Calculated properties

Formula	Case	Theory	Remark	Result
amorphous In-Ga-Zn oxide (In:Ga:Zn = 2:1:3)	O atom (bonded to 2 In and 2 Zn; 2.74 Å from the defect) at an O vacancy (charge +2; the missing O was bonded to 2 In and 2 Zn; nearest metals Zn at 2.1 Å, In at 2.3 Å, In at 2.3 Å, Zn at 2.4 Å and Zn at 3.5 Å)	r2SCAN	not checked against measurements; a learned potential made the glass; without the cell's charged background, about 0.2 eV higher per unit of positive charge; with the core hole its sign may differ	O 1s binding energy shift in the initial-state approximation, relative to the O mean in the pristine film -0.05 eV; initial-state oxygen 1s core-electron binding energy minus that of the same atom without the defect 0.40 eV
GaN(10-10) fully covered with Ga–NH₂ and N–H groups (one adsorbate per top-layer Ga or N)	band of the N-H stretch of hydrogen-bonded NH bonded to Ga and Hf (one mode per cell) at the reacting site after the step N-H* + HfCl4 → N-HfCl3* + HCl, cell area 1.0 nm²	PBEsol	not checked against measurements; the product may have lower forms; rough, from few k-points	infrared band strength per cell, summed over the two in-plane axes 1300 km/mol